{"formula": "AgTe2O5", "sg": "C2/c", "case": "(001)-plane biaxial strain: -1.6%", "xc": "rev-vdW-DF2", "volume [Å³/atom]": 15}
{"formula": "Co2Au10InSn3", "sg": "Cm", "case": "non-spin-polarized", "xc": "GGA-PBEsol", "volume [Å³/atom]": 18}
{"formula": "CrMoRu6", "sg": "P-6m2", "xc": "r2SCAN+SOC", "calculated band gap [eV]": 0.0}
{"formula": "Ba2TiPbO6", "sg": "P4/mmm", "xc": "r²SCAN", "density [g/cm³]": 7.291, "mean distance to the nearest neighbour [Å]": 2.184, "lattice constant a [Å]": 4.153, "lattice constant c [Å]": 8.260, "mean distance from the Pb site to its 6 nearest neighbours [Å]": 2.122}
{"formula": "UIr2", "sg": "Fd-3m", "xc": "LDA", "remark": "doubtful", "energy of formation [eV/atom]": -0.4}
{"formula": "Pt2NiSn", "sg": "P4/mmm", "xc": "optB86b-vdW", "energy of formation [eV/atom]": -0.4}
{"formula": "Pb2ZnHgTe4", "sg": "P2/m", "xc": "PET-OMAD-S (machine-learned potential)", "shear modulus (Hill average) [GPa]": 13.31, "Young's modulus (Hill average) [GPa]": 36.57, "Poisson's ratio (Hill average)": 0.374, "longitudinal speed of sound in a polycrystal [km/s]": 2.776, "transverse speed of sound in a polycrystal [km/s]": 1.246, "elastic Debye temperature [K]": 136.4}
{"formula": "LiLa2FeO6", "sg": "R-3", "case": "uniaxially strained by +0.75% along [0001]", "xc": "mBJ", "remark": "not the ground state", "net moment [μB/atom]": 0.3}